Computed values

formula, case, functional, remark, quadrupole coupling C_Q of ¹⁷O [MHz], field-gradient asymmetry η
low-density amorphous structure of InGaZnO4 at 5.24 grams per cubic centimetre, "O atom (bonded to 2 In and 1 Ga; 2.94 Å from the defect) at interstitial H (charge -1; as a hydroxyl; nearest metals Zn at 2.7 Å, In at 2.7 Å, Ga at 3.0 Å, Ga at 3.1 Å and In at 3.2 Å)", r²SCAN, "such values missed their lab check; a learned potential made the glass; metals trap two of the electrons, and in HSE06 such forms are almost never as stable as charge +1; includes a lasting rearrangement of the glass", 5.19, 0.82